Simulation summary

According to GFN1-xTB (tight binding), TaW3Se8 (Pmm2) (+0.8% biaxial strain in the (010) plane) has a density of states within about 0.4 eV of the Fermi level of 0.437 states/eV per atom. At the SCAN level, orthorhombic Al3AsSb2 (Cmcm) shows a density of states within about 0.4 eV of the Fermi level of 0.311 states/eV per atom. At the r2SCAN+rVV10+SOC level, monoclinic Ba2Cu3FeGa10 (Cm) shows a density of states within about 0.4 eV of the Fermi level of 0.362 states/eV per atom. At the HLE17 level, trigonal Ba3MnO6Sb2 (P-3m1) (P = 6 GPa) shows a density of states within about 0.4 eV of the Fermi level of 0.203 states/eV per atom, a spin polarisation near the Fermi level of 16.56 % and a largest spin moment on one atom of 4.506 μB. At the DFT-PBEsol level, orthorhombic CaCdCu4O6 (Pmm2) (-0.5% (001) biaxial strain) shows a density of states within about 0.4 eV of the Fermi level of 0.288 states/eV per atom, an energy relative to the unstrained cell of 0.295 meV/atom and a mean in-plane stress, positive in tension of -0.750 GPa. At the OFR2 level, trigonal C4MoSiW2 (P3m1) (P3m1 ordering, 40% unlike pairs) shows a density of states within about 0.4 eV of the Fermi level of 0.558 states/eV per atom. At the WC level, monoclinic HfSi8Ta2Ti (P2) shows a density of states within about 0.4 eV of the Fermi level of 0.274 states/eV per atom. According to DFT (LDA), trigonal Au2Ca3Sb4Zn2 (P-3m1) (+2.4% (0001) biaxial strain) has a density of states within about 0.4 eV of the Fermi level of 0.141 states/eV per atom.